rev-vdW-DF2 gives bond scission in Al(C$_{2}$H$_{5}$)$_{3}$* to give Al(C$_{2}$H$_{5}$)$_{2}$* and C$_{2}$H$_{5}$* on Al-terminated Al$_{3}$Ti(110) with a pre-existing I adlayer of 6.4 atoms per nm² (surface cell area 1.4 nm²) (remark: the barrier may be too high, as the path starts above the reactants' lowest state) a d$_{TS}$(Al-C), breaking bond of 2.51 angstrom, an imaginary frequency of the transition state (magnitude, rigid slab) of 22 cm^-1, a net charge on the adsorbate at the saddle point (Bader partitioning) of -0.49 e and an E$_{ZPE}$(TS) − E$_{ZPE}$(IS) of 0.04 eV.
rev-vdW-DF2 gives the reaction Al(C2H5)(Cp)* → Al(Cp)* + C2H5* on Al/Co-terminated CoAl(110) a d$_{TS}$(Al-C), breaking bond of 2.50 angstrom, an imaginary frequency of the transition state (magnitude, rigid slab) of 83 cm^-1, a net charge on the adsorbate at the saddle point (Bader partitioning) of -0.32 e and an E$_{ZPE}$(TS) − E$_{ZPE}$(IS) of -0.04 eV.
rev-vdW-DF2 predicts that the reaction Al(C2H5)2(Cp)* → Al(C2H5)2* + (Cp)* on Al/Ir-terminated IrAl(110) has a d$_{TS}$(Al-C), breaking bond of 3.39 angstrom, an imaginary frequency of the transition state (magnitude, rigid slab) of 119 cm^-1, a net charge on the adsorbate at the saddle point (Bader partitioning) of 0.08 e and an E$_{ZPE}$(TS) − E$_{ZPE}$(IS) of -0.06 eV.
rev-vdW-DF2 predicts that the reaction Al(CH3)(Cp)* → Al(CH3)* + (Cp)* on Al-terminated γ-TiAl(110) has a d$_{TS}$(Al-C), breaking bond of 2.66 angstrom, an imaginary frequency of the transition state (magnitude, rigid slab) of 60 cm^-1, a net charge on the adsorbate at the saddle point (Bader partitioning) of -0.63 e and an E$_{ZPE}$(TS) − E$_{ZPE}$(IS) of -0.02 eV.
rev-vdW-DF2 gives the reaction Al(CH3CH(CH2)CH3)* + H* → Al* + CH3CH(CH3)CH3* on Al-terminated RuAl(100) a d$_{TS}$(Al-C), breaking bond of 2.40 angstrom, a C–H distance in the transition state, forming bond of 1.53 angstrom, an imaginary frequency of the transition state (magnitude, rigid slab) of 1339 cm^-1, a net charge on the adsorbate at the saddle point (Bader partitioning) of -0.65 e and an E$_{ZPE}$(TS) − E$_{ZPE}$(IS) of -0.01 eV.
rev-vdW-DF2 predicts that the reaction Al(C2H5)(Cp)* → Al(Cp)* + C2H5* on Al/Sc-terminated Al3Sc(111) has a d$_{TS}$(Al-C), breaking bond of 2.64 angstrom, an imaginary frequency of the transition state (magnitude, rigid slab) of 131 cm^-1, a net charge on the adsorbate at the saddle point (Bader partitioning) of -0.79 e and an E$_{ZPE}$(TS) − E$_{ZPE}$(IS) of 0.00 eV.
rev-vdW-DF2 predicts that Al(CH$_{3}$)$_{3}$_ads → Al(CH$_{3}$)$_{2}$_ads + CH$_{3}$_ads on CuAl$_{2}$(001) (θ phase, Al termination, 5.5 preadsorbed Cl/nm²) (surface cell area 1.46 nm²) (remark: the surface itself rearranges; the layer rearranges into a higher form than its reference, and a lower one may exist) has a d$_{TS}$(Al-C), breaking bond of 2.62 angstrom, an imaginary frequency of the transition state (magnitude, rigid slab) of 88 cm^-1, a net charge on the adsorbate at the saddle point (Bader partitioning) of -0.25 e and an E$_{ZPE}$(TS) − E$_{ZPE}$(IS) of -0.02 eV.
rev-vdW-DF2 predicts that the surface reaction Al(CH$_{3}$CH(CH$_{2}$)CH$_{3}$)2(ads) → Al(CH$_{3}$CH(CH$_{2}$)CH$_{3}$)(ads) + CH$_{3}$CH(CH$_{2}$)CH$_{3}$(ads) on NiAl(110) with Al/Ni termination (remark: the saddle has no imaginary mode on a rigid slab) has a d$_{TS}$(Al-C), breaking bond of 3.13 angstrom, a net charge on the adsorbate at the saddle point (Bader partitioning) of 0.18 e and an E$_{ZPE}$(TS) − E$_{ZPE}$(IS) of -0.01 eV.